We ran r²SCAN on the scandium vanadium nitride Sc3VN4 (No. 65) and found that its bulk modulus B0 is 221 GPa.
We ran r2SCAN+rVV10 on the nickel gallium selenide NiGa2Se4 (No. 164) and found that its bulk modulus B0 is 40 GPa.
When intermetallic Er2Mg3Ru (No. 123) is calculated with r2SCAN+rVV10, the bulk modulus B0 is 55 GPa.
Experimentally, Gd (P63/mmc) has a bulk modulus of 37.6 GPa (298 K). When hcp gadolinium (No. 194) is calculated with r2SCAN+rVV10, the bulk modulus B0 is 39 GPa.
We ran r²SCAN on DyP (Fm-3m) and found that its bulk modulus B0 is 92 GPa.
When the lutetium selenide Lu2Se (No. 194) is calculated with r²SCAN, the bulk modulus B0 is 66 GPa.
We ran r2SCAN+D4 on the zirconium selenide Zr5Se8 (No. 8) and found that its bulk modulus B0 is 45 GPa.
When intermetallic Ni2Bi3 (No. 167) is calculated with r²SCAN, the bulk modulus B0 is 83 GPa.
We ran r²SCAN on ThNi2Si2 (I4/mmm) and found that its bulk modulus B0 is 160 GPa.
We ran r²SCAN on the tungsten germanide W5Ge3 (No. 140) and found that its bulk modulus B0 is 256 GPa.
We ran r²SCAN on the scandium gallium oxide ScGaO3 (No. 185) and found that its bulk modulus B0 is 198 GPa.
When the zinc rhodium tungsten nitride Zn17RhW18N36 (No. 12) is calculated with r²SCAN, the bulk modulus B0 is 284 GPa.